Formula  Space group  Case  Method  Remark  Result
a-Ga-Zn-O (cation ratio Ga:Zn = 1:2)  -  Zn atom (bonded to 4 O at 1.91 to 2.05 Å), quenched structure 2, no defects  r2SCAN with semicore states  such values missed their lab check; a learned potential made the glass  electric quadrupole interaction constant C_Q(⁶⁷Zn) -24.8 MHz
gaseous BCl3(py)  -  name: trichloro(pyridine)boron  binary-encounter-Bethe (BEB) theory on Hartree-Fock orbitals with an ωB97M-V threshold  not checked against measurements  σ_max (total electron-impact ionization) 22.3 Å²; electron energy at the peak of the ionisation cross section 74 eV
a Si dangling bond (backed by one Ge, one O and one Si) near the interface of HfO2/SiO2 on Si0.75Ge0.25(001) strained to Si  -  0.6 Å into the Si0.75Ge0.25 from interface 1, the upper (001) face of Si0.75Ge0.25 against SiO2, total charge +1, reaction: Si-H + H on an anion → bare Si + H2  r2SCAN + harmonic transition-state theory  one path at one site in one model; the reactants have a lower arrangement; only H's modes are counted, with one too many at the saddle; no tunnelling; the same calculation in HSE06 missed its lab check  H/D KIE for the forward step at 125 °C 1.8; H/D KIE for the forward step at 400 °C 1.3
Ia-3 In2O3 with 9.5×10²⁰ W atoms/cm³ occupying 3.12% of the In positions  -  periodically repeated neutral dopants, site with 6 O neighbors and point symmetry 2, r2SCAN lattice constants of the pristine host, no SOC  r2SCAN  not checked against measurements; another form is close in energy, and other methods may prefer it  Fermi level position with respect to the conduction band edge (EF − Ec) 1.182 eV
Ti  P6_3/mmc  growth-type intrinsic stacking fault (I1) on (0001), 3% out-of-plane compression, with work against the resulting constant stress counted in the energy  r2SCAN  rough  expansion normal to the fault plane 0.05 angstrom
H transfer to the surface, SiH3OC(CH3)(CHC(CH3)(O))* → SiH2OC(CH3)(CHC(CH3)(O))* + H*, on Mo(110)  -  -  optB88-vdW//rev-vdW-DF2  the same calculation in rev-vdW-DF2 missed its lab check; a lower, chelated state may have been missed; it probably has a faster way to split  energy barrier for the surface reaction from the adsorbed initial state 0.06 eV
bare Cu(111)  -  Cl atom (bonded to Mo, and to Cu of the surface) of intact adsorbed MoO2Cl2, coverage 1.14 per nm²  PBEsol ΔSCF on r2SCAN+rVV10 geometries  its lab check passed, but had no case like this; partly dissociated, with a bond stretched by over 18%; at best metastable, as a reacted form is lower  Cl 2p3/2 XPS peak position on a Fermi-referenced binding-energy scale calibrated with one measured line 198.70 eV
perovskite modification of PbZrO3  -  fully optimized at 0 GPa, space group R3c, pseudocubic axes chosen so that a ≤ b ≤ c  LDA  the same calculation in r2SCAN+rVV10 missed its lab check; the cell is polar, so this may be a frozen ferroelectric's response  ω_soft (E ∥ a) 62 cm-1; soft-mode frequency (E ∥ b) 62 cm-1; wavenumber of the soft transverse optical phonon polarised along c 62 cm-1; relative contribution of the soft mode to the lattice dielectric constant along a 0.18; ratio of the soft-mode dielectric strength to the ionic permittivity along b 0.14; c-axis soft-mode contribution normalized to the c-axis ionic dielectric constant 0.14
glassy AlN  -  one Ar atom, site of lowest insertion energy in one supercell, nearest atom of the unperturbed glass 2.49 Å from its center, tightest contact Ar–Al 2.58 Å, thermal motion neglected  r2SCAN+rVV10  a learned potential made the glass  net charge on the Ar atom by Bader partitioning -0.12 e; largest single-atom displacement of the glass network 0.15 angstrom; strain energy E_strain of the host glass 0.21 eV
loss of one Cl atom from adsorbed SiCl3F to the surface, forming SiCl2F* and Cl*, on Si-terminated NbSi2(10-12)  -  -  r2SCAN+rVV10//rev-vdW-DF2  not checked against measurements  ΔrE for separately adsorbed species -1.03 eV
amorphous InGaZnO4 quenched at 3 K/ps  -  O atom (bonded to 1 In and 2 Ga at 1.86 to 2.27 Å), quenched structure 1, no defects  LAK on r2SCAN geometries  such values missed their lab check; a learned potential made the glass  NQCC C_Q for ¹⁷O 5.60 MHz
sphalerite-structure ZnO:Mg (25 at.% of cations)  -  σ = 0, single SQS configuration, Zn36Mg12O48  LDA  not checked against measurements  lattice parameter a 4.495 angstrom
amorphous Ta2O5 with 4.7 OH per 100 Å² of surface  -  full inhibitor layer of acetic acid (bound by AcOH + OH* → C2H3O2* + H2O), 1.27 nm² periodic slab, molecular surface concentration 3.9 nm⁻²  optB88-vdW//r2SCAN+rVV10  r2SCAN+rVV10 missed its lab check on layers' densities and losses; one patch of a glass that a learned potential made; the slab has a lower form  reaction energy per molecule, averaged over the layer -0.32 eV; reaction energy for re-adsorption of the most weakly bound molecule -0.15 eV
H-terminated Ge(110) except at the reaction site  -  reaction SiH3CH3(g) → SiH2CH3* + H* (dissociative adsorption) at two bonded surface atoms (bare Ge and bare Ge), 1.36 nm² slab cell  r2SCAN+rVV10  -  d_Si-Ge (new bond, final state) 2.39 angstrom; d_H-Ge (new bond, final state) 1.54 angstrom
scandium-doped wurtzite GaN (58.3% of cation sites)  -  σ = 0, single SQS configuration, Sc28Ga20N48  LDA  -  lattice parameter a 3.455 angstrom; c lattice parameter 4.710 angstrom
ZrCl4 adsorbed on the clean β-Ga2O3(010) surface  -  adsorbed as the whole molecule, 0.73 per square nanometre  r2SCAN+rVV10  the surface is metastable, as it has a lower form; at best metastable, as a reacted form is lower in r2SCAN+rVV10; a bond of the surface opens  minimum Cl-Ga distance between adsorbate Cl and surface Ga 2.26 angstrom; minimum Zr-O distance between adsorbate Zr and surface O 2.08 angstrom; largest adsorption-induced change in Zr-Cl bond length 0.396 angstrom